Calculated properties

r2SCAN+rVV10 predicts that wurtzite Al0.67Sc0.33N with 16.7% In on the cation sublattice (zero stress, one Al24Sc16In8N48 special quasirandom structure (SQS)) has a density of 4.157 g/cm³, an effective polar phonon frequency (perpendicular to c) of 576 cm-1 and an effective polar phonon frequency (along c) of 475 cm-1.
r2SCAN+rVV10 gives AlN (wurtzite), Ga content 16.7% and La content 16.7% of cation sites (zero stress, one Al32Ga8La8N48 special quasirandom structure (SQS)) a density of 4.631 g/cm³, an effective polar phonon frequency (perpendicular to c) of 499 cm-1 and an effective polar phonon frequency (along c) of 462 cm-1.